First-principles data

[hybrid DFT (HSE06)] In in place of Si at the interface of NiSi(010) on Si(001), 1.69×10¹⁴ per cm² (remark: an idealized interface; the same calculation in r2SCAN failed its lab check): electron barrier height = 0.78 eV, p-type Schottky barrier height = 0.37 eV
[hybrid DFT (HSE06)] Al_Si at the NiSi(101)/Si(111) interface, 1.95·10¹⁴ at./cm² (remark: an idealized interface; the same calculation in r2SCAN failed its lab check): electron barrier height = 0.55 eV, p-type Schottky barrier height = 0.61 eV
[r2SCAN with HSE06 band edges] PtCoO2 on ZnSe(001) (remark: this method failed its lab check): electron barrier height = 1.75 eV, hole barrier height = 0.54 eV
[r2SCAN+rVV10 with HSE06 band edges] film of Pb (001) on scheelite-type BaWO4 (101): electron barrier height = 3.00 eV
[r2SCAN with HSE06 band edges] YPt3/3C-SiC (001) Schottky contact (remark: this method failed its lab check): electron barrier height = 0.64 eV, hole barrier height = 1.59 eV
[r2SCAN+rVV10 with HSE06 band edges] film of Ga (010) on C (111) (diamond type): electron barrier height = 3.77 eV
[r2SCAN with HSE06 band edges] Ta/CdZnTe2 (110) Schottky contact (remark: this method failed a lab check: a barrier's change between two contacts on one III–V crystal; this method failed a lab check: a barrier's change between two nitrides or other such compounds on Si or Ge): electron barrier height = 0.39 eV, hole barrier height = 1.08 eV
[r2SCAN+rVV10 with HSE06 band edges] film of cubic Ir (100) on cubic LiF (100) (remark: this method failed a lab check: a barrier's change between two metals on one substrate): electron barrier height = 6.54 eV, hole barrier height = 5.31 eV
[r2SCAN+rVV10 with HSE06 band edges] film of Cu (111) on fluorite-type CdF2 (111): electron barrier height = 0.68 eV
[r2SCAN with HSE06 band edges] Hf4CuSi4/SiGe (110) Schottky contact (remark: this method failed its lab check): electron barrier height = 0.47 eV, hole barrier height = 0.56 eV
[r2SCAN+rVV10 with HSE06 band edges] film of monoclinic NbSb2 (001) on monoclinic HfO2 (11-1) (remark: this method failed a lab check: a barrier's change between two metals on one substrate): electron barrier height = 1.52 eV, hole barrier height = 4.15 eV
[r2SCAN with HSE06 band edges] Sc3Si5 on Si(001), with segregated Al (remark: this method failed its lab check): electron barrier height = 0.06 eV, hole barrier height = 1.05 eV
[r2SCAN with hybrid band edges] amorphous Hf0.6Sc0.4O1.8/InP heterojunction (remark: a learned potential made the glass; this method failed its lab check): conduction band offset (barrier for electrons) = 2.639 eV, valence band offset (barrier for holes) = 2.106 eV
[r2SCAN+rVV10 with HSE06 band edges] film of cubic Mo3Ga (100) on hexagonal AlN (10-10) (remark: this method failed a lab check: a barrier's change between two metals on one substrate): electron barrier height = 2.58 eV, hole barrier height = 3.06 eV
[r2SCAN+rVV10 with HSE06 band edges] film of rhombohedral Bi (01-15) on cubic CaTe (100) (remark: this method failed a lab check: a barrier's change between two metals on one substrate): electron barrier height = 1.21 eV, hole barrier height = 0.81 eV
[r2SCAN with HSE06 band edges] ScAs/GaN (0001) Schottky contact (remark: this method failed its lab check): electron barrier height = 2.09 eV, hole barrier height = 1.06 eV